DFT results

Q: What does r2SCAN+rVV10 give for anatase TiO₂:Ge (3 Ge_Ti per 8 f.u.) (one quasirandom arrangement, vanishing stress tensor, sp. gr. P2) (remark: not checked against measurements)?
A: The avg. bond distance for Ge is 1.893 Å, the effective CN of Ge atoms is 6, the avg. bond distance for Ti is 1.943 Å and the effective CN of Ti atoms is 6.

Task: estimate the r2SCAN+rVV10 result for α-PbO₂-structured TiO₂ with 6 Ge replacing Ti for every 8 formula units (one quasi-random cell, stress-free, space group Pc) (remark: not checked against measurements; the α-PbO2-type cell's phonons weren't tested).
Answer: avg. bond distance for Ge 1.895 Å, effective CN of Ge atoms 5.9, avg. bond distance for Ti 1.933 Å and effective CN of Ti atoms 5.6